Calculated properties

Within r2SCAN meta-GGA, a Zn atom (bonded to 5 O at 1.97 to 2.13 Å) in a-InGaZnO₄ (cooling rate 3 K/ps) (pristine, quenched model 4) (remark: such values missed their lab check; a learned potential made the glass; the sign means little, as η is near 1) is found to have a ⁶⁷Zn C_Q of 13.7 MHz and an asymmetry parameter η of the electric field gradient tensor of 1. Within HSE06 on r2SCAN geometries, a Zn atom (bonded to 4 O; 2.65 Å from the defect) at interstitial H (charge -1; as H on metal; nearest metals Zn at 1.6 Å, In at 1.9 Å, Zn at 2.7 Å, Zn at 2.8 Å and Zn at 2.8 Å) in amorphous ternary oxide containing indium and zinc in a mole ratio of 1 to 2 (remark: such values missed their lab check; a learned potential made the glass; the structure isn't a minimum in HSE06; usually not the lowest form at this charge) is found to have a ⁶⁷Zn C_Q of 17.0 MHz. Within r2SCAN meta-GGA, a Zn atom (bonded to 4 O; 3.53 Å from the defect) at interstitial H (charge +1; as a hydroxyl; nearest metals Zn at 2.4 Å, In at 2.6 Å, Zn at 2.6 Å, Ga at 2.7 Å and In at 2.8 Å) in amorphous phase of In-Ga-Zn-O with 2:1:1 cation stoichiometry (remark: such values missed their lab check; a learned potential made the glass; includes a lasting rearrangement of the glass) is found to have a ⁶⁷Zn C_Q of -13.8 MHz and an asymmetry parameter η of the electric field gradient tensor of 0.77. Within LAK on r2SCAN geometries, a Zn atom (bonded to 4 O; 2.45 Å from the defect) at interstitial H (charge +1; as a hydroxyl; nearest metals Zn at 2.4 Å, Zn at 2.4 Å, Zn at 2.6 Å, Zn at 2.8 Å and Zn at 2.8 Å) in amorphous ternary oxide containing gallium and zinc in a mole ratio of 1 to 5 (remark: such values missed their lab check; a learned potential made the glass; includes a lasting rearrangement of the glass) is found to have a ⁶⁷Zn C_Q of -18.7 MHz. Within LAK on r2SCAN geometries, a Zn atom (bonded to 4 O at 1.90 to 2.05 Å) (the lower in coupling of 2 such) in amorphous In-Zn oxide (In:Zn = 1:3) (defect-free, quenched sample 3) (remark: such values missed their lab check; a learned potential made the glass) is found to have a ⁶⁷Zn C_Q of -26.7 MHz. A Zn atom (bonded to 5 O; to 4 O without the defect; 3.47 Å from the defect) at an O vacancy (charge 0; the missing O was bonded to 4 In; nearest metals In at 1.7 Å, In at 1.9 Å, In at 2.1 Å, In at 2.6 Å and Zn at 3.2 Å) in amorphous phase of In-Ga-Zn-O with 5:1:3 cation stoichiometry was studied in r2SCAN meta-GGA (remark: such values missed their lab check; a learned potential made the glass; it may ionize in a larger cell), where its ⁶⁷Zn C_Q equals 35.0 MHz and its asymmetry parameter η of the electric field gradient tensor equals 0.46. Within r2SCAN meta-GGA, a Zn atom (bonded to 4 O at 1.92 to 2.00 Å) in amorphous phase of In-Ga-Zn-O with 3:1:1 cation stoichiometry (pristine, quenched model 2) (remark: such values missed their lab check; a learned potential made the glass) is found to have a ⁶⁷Zn C_Q of -15.4 MHz and an asymmetry parameter η of the electric field gradient tensor of 0.48. Within LAK on r2SCAN geometries, a Zn atom (bonded to 5 O at 2.00 to 2.24 Å) in amorphous phase of In-Ga-Zn-O with 5:1:6 cation stoichiometry (pristine, quenched model 4) (remark: such values missed their lab check; a learned potential made the glass) is found to have a ⁶⁷Zn C_Q of 18.1 MHz. Within r2SCAN meta-GGA, a Zn atom (bonded to 4 O at 1.92 to 2.05 Å) in amorphous phase of In-Ga-Zn-O with 1:1:2 cation stoichiometry (pristine, quenched model 1) (remark: such values missed their lab check; a learned potential made the glass) is found to have a ⁶⁷Zn C_Q of 31.5 MHz and an asymmetry parameter η of the electric field gradient tensor of 0.11. Within HSE06 on r2SCAN geometries, a Zn atom (bonded to 5 O; 2.65 Å from the defect) at an O vacancy holding two H (charge +2; as one H on metal and a hydroxyl; the missing O was bonded to 2 In and 1 Ga; nearest metals In at 2.1 Å, In at 2.4 Å, Ga at 2.4 Å, Ga at 3.2 Å and Zn at 3.5 Å) in amorphous phase of In-Ga-Zn-O with 3:1:2 cation stoichiometry (remark: such values missed their lab check; a learned potential made the glass) is found to have a ⁶⁷Zn C_Q of 25.6 MHz. Within LAK on r2SCAN geometries, a Zn atom (bonded to 4 O; 2.32 Å from the defect) at interstitial H (charge -1; as a hydroxyl; nearest metals Zn at 2.3 Å, Ga at 2.5 Å, Zn at 2.6 Å, In at 2.8 Å and Zn at 2.9 Å) in amorphous In-Ga-Zn oxide (In:Ga:Zn = 4:2:3) (remark: such values missed their lab check; a learned potential made the glass; it may ionize in a larger cell; metals trap two of the electrons, and in HSE06 such forms are almost never as stable as charge +1; includes a lasting rearrangement of the glass; the sign means little, as η is near 1) is found to have a ⁶⁷Zn C_Q of 22.4 MHz. A Zn atom (bonded to 5 O; 2.40 Å from the defect) at interstitial H (charge -1; as a hydroxyl; nearest metals Zn at 2.4 Å, Zn at 2.4 Å, Zn at 2.6 Å, Zn at 2.7 Å and In at 2.7 Å) in amorphous phase of In-Ga-Zn-O with 1:3:6 cation stoichiometry was studied in LAK on r2SCAN geometries (remark: such values missed their lab check; a learned potential made the glass; it may ionize in a larger cell; metals trap two of the electrons, and in HSE06 such forms are almost never as stable as charge +1), where its ⁶⁷Zn C_Q equals 21.6 MHz. A Zn atom (bonded to 4 O; 2.98 Å from the defect) at interstitial H (charge +1; as a hydroxyl; nearest metals In at 2.6 Å, In at 2.6 Å, Zn at 2.7 Å, Zn at 2.8 Å and Zn at 3.0 Å) in amorphous ternary oxide containing indium and zinc in a mole ratio of 2 to 1 was studied in r2SCAN meta-GGA (remark: such values missed their lab check; a learned potential made the glass; includes a lasting rearrangement of the glass), where its ⁶⁷Zn C_Q equals 23.2 MHz and its asymmetry parameter η of the electric field gradient tensor equals 0.61. A Zn atom (bonded to 4 O; 3.90 Å from the defect) at an O vacancy holding one H (charge +1; as H on metal; the missing O was bonded to 4 Zn; nearest metals Zn at 1.9 Å, Zn at 2.1 Å, Zn at 2.4 Å, Zn at 2.8 Å and Zn at 2.9 Å) in amorphous phase of In-Ga-Zn-O with 1:1:4 cation stoichiometry was studied in LAK on r2SCAN geometries (remark: such values missed their lab check; a learned potential made the glass), where its ⁶⁷Zn C_Q equals 11.2 MHz. Within HSE06 on r2SCAN geometries, a Zn atom (bonded to 4 O; 3.03 Å from the defect) at an O vacancy holding two H (charge 0; as two H on metals; the missing O was bonded to 1 In, 1 Ga and 2 Zn; nearest metals Zn at 2.0 Å, Zn at 2.0 Å, Ga at 2.5 Å, In at 2.8 Å and Zn at 3.1 Å) in amorphous phase of In-Ga-Zn-O with 2:1:2 cation stoichiometry (remark: such values missed their lab check; a learned potential made the glass; includes a lasting rearrangement of the glass) is found to have a ⁶⁷Zn C_Q of -20.5 MHz. A Zn atom (bonded to 4 O at 1.88 to 2.38 Å) in amorphous In-Zn oxide (In:Zn = 5:1) (defect-free, quenched sample 1) was studied in r2SCAN meta-GGA (remark: such values missed their lab check; a learned potential made the glass), where its ⁶⁷Zn C_Q equals 40.4 MHz and its asymmetry parameter η of the electric field gradient tensor equals 0.57.